Simulation summary

Task: estimate the r²SCAN result for rhombohedral Al3ZnZr2(10-14) (R-3m).
Answer: surface energy per unit area 1.93 J m-2

Task: estimate the r2SCAN+rVV10 result for hexagonal ditungsten nitride(10-10) (P63/mmc).
Answer: surface energy per unit area 3.43 J m-2

Task: estimate the r²SCAN result for orthorhombic SnRhMg3(110) (Cmcm).
Answer: work function Φ 3.49 eV

Task: estimate the HSE06 result for orthorhombic ordered CdTe0.5S0.5 (Pna21).
Answer: calculated energy gap 1.83 eV

Task: estimate the r2SCAN+rVV10 result for the (0001) surface of CaCdSeS (P3m1) (remark: may be polar).
Answer: surface energy per unit area 0.43 J m-2

Task: estimate the r²SCAN result for rhombohedral CuRh3Sr2 (R-3m) (remark: the magnetic order is undecided).
Answer: magnetic moment per atom 0.00 μB per atom

Task: estimate the r2SCAN+rVV10 result for cubic Nb6Ba4O19 (I23).
Answer: magnetic moment per atom 0.00 μB per atom

Q: What does HSE06 give for triclinic MoGa7La8O24 (P-1)?
A: The calculated energy gap is 3.06 eV.